r²SCAN run on In10SnS14 (Pm) finished: calculated aV (lowest direct gap) = 1.92 eV, incompressibility K = 39.2 GPa
r²SCAN+rVV10 run on C₁₃H₁₀ClNO (P1̄) finished: calculated aV (lowest direct gap) = 1.21 eV, incompressibility K = 12.7 GPa
r²SCAN+rVV10 run on Mg₄MnTe₄Se (I4̄) finished: calculated aV (lowest direct gap) = 1.65 eV, volume scaling exponent of the magnetic moment = 0.04, incompressibility K = 41.7 GPa
r²SCAN run on CaLaMgNbO₆ (Cm) finished: calculated aV (lowest direct gap) = -1.82 eV, incompressibility K = 149 GPa
r²SCAN run on Pb(N3)Cl (P21/m) finished: calculated aV (lowest direct gap) = 0.33 eV, incompressibility K = 44.7 GPa
r²SCAN run on AgNb(AsO4)2 (P-3m1) finished: calculated aV (lowest direct gap) = 2.05 eV, incompressibility K = 61.3 GPa
r²SCAN+rVV10 run on C₆H₈BaN₆O₈ (P1̄) finished: calculated aV (lowest direct gap) = 2.76 eV, incompressibility K = 24.1 GPa
r²SCAN+rVV10 run on C₂₀H₂₈N₄NiO₁₄ (P1̄) finished: calculated aV (lowest direct gap) = 3.69 eV, incompressibility K = 20.6 GPa
r²SCAN+rVV10 run on Sr2SnTe4 (Ama2) finished: calculated aV (lowest direct gap) = 2.20 eV, incompressibility K = 23.8 GPa
r²SCAN+rVV10 run on W₃Se₂S₄ (P3m1) finished: calculated aV (lowest direct gap) = -1.54 eV, incompressibility K = 36.3 GPa
r²SCAN run on BaCaTi₂N₄ (P4mm) finished: calculated aV (lowest direct gap) = 1.03 eV, incompressibility K = 117 GPa
r²SCAN+U run on MoP₃O₉ (Cc) finished: calculated aV (lowest direct gap) = -3.60 eV, volume scaling exponent of the magnetic moment = 0.00, incompressibility K = 51.0 GPa
r²SCAN run on BaBi₂B₄O₁₀ (P2₁/c) finished: calculated aV (lowest direct gap) = 1.47 eV, incompressibility K = 76.1 GPa
r²SCAN+U run on CaNi2O4 (C2/c) finished: calculated aV (lowest direct gap) = 0.07 eV, volume scaling exponent of the magnetic moment = 0.35, incompressibility K = 86.3 GPa
r²SCAN+U run on BaSrYWO₆ (P1̄) finished: calculated aV (lowest direct gap) = 0.04 eV, volume scaling exponent of the magnetic moment = 0.57, incompressibility K = 144 GPa
r²SCAN+U run on MnGa₄O₈ (C2/m) finished: calculated aV (lowest direct gap) = -3.55 eV, volume scaling exponent of the magnetic moment = 0.32, incompressibility K = 156 GPa
r²SCAN run on TlZrF₅ (P2₁/c) finished: calculated aV (lowest direct gap) = 0.73 eV, incompressibility K = 46.1 GPa
r²SCAN run on La₄SiO₈ (Pnma) finished: calculated aV (lowest direct gap) = -1.07 eV, incompressibility K = 114 GPa
r²SCAN run on SrCrN₂ (P2₁/c) finished: calculated aV (lowest direct gap) = -1.39 eV, volume scaling exponent of the magnetic moment = 0.97, incompressibility K = 91.6 GPa
r²SCAN run on K₂Cu₃P₄O₁₂F₄ (P2₁/c) finished: calculated aV (lowest direct gap) = -0.45 eV, volume scaling exponent of the magnetic moment = 0.09, incompressibility K = 34.4 GPa
r²SCAN run on BaNd₂Mo₄O₁₆ (C2/c) (remark: 4f levels left out) finished: calculated aV (lowest direct gap) = 1.18 eV, incompressibility K = 49.3 GPa
r²SCAN run on Pb₃TeO₄I₂ (Amm2) finished: calculated aV (lowest direct gap) = 0.46 eV, incompressibility K = 40.9 GPa
r²SCAN run on SrLaCuS₃ (Cmcm) finished: calculated aV (lowest direct gap) = -0.32 eV, incompressibility K = 51.1 GPa
r²SCAN run on Ca₈P₅Br (I4̄) finished: calculated aV (lowest direct gap) = 1.40 eV, incompressibility K = 47.5 GPa
r²SCAN run on Ba2ScO3Cl (P4/nmm) finished: calculated aV (lowest direct gap) = 0.62 eV, incompressibility K = 69.1 GPa
r²SCAN+rVV10 run on CaSn₂S₄ (Pnma) finished: calculated aV (lowest direct gap) = 2.83 eV, incompressibility K = 41.7 GPa
r²SCAN+rVV10 run on Ba2SiSe5 (Cm) finished: calculated aV (lowest direct gap) = 2.67 eV, incompressibility K = 31.5 GPa
r²SCAN run on γ-Pb₃V₂O₈ finished: calculated aV (lowest direct gap) = -0.58 eV, incompressibility K = 88.1 GPa
r²SCAN run on Mg₃AsN (R3̄c) finished: calculated aV (lowest direct gap) = 0.08 eV, incompressibility K = 93.4 GPa
r²SCAN run on TmWO₄Cl (P1̄) (remark: 4f levels left out) finished: calculated aV (lowest direct gap) = -1.05 eV, incompressibility K = 69.5 GPa
r²SCAN run on BaBr2F8 (I-4) finished: calculated aV (lowest direct gap) = 1.00 eV, incompressibility K = 20.2 GPa
r²SCAN+rVV10 run on C₁₂H₁₀Cu₃N₃₆O₂ (P1̄) finished: calculated aV (lowest direct gap) = -0.59 eV, volume scaling exponent of the magnetic moment = -0.05, incompressibility K = 33.4 GPa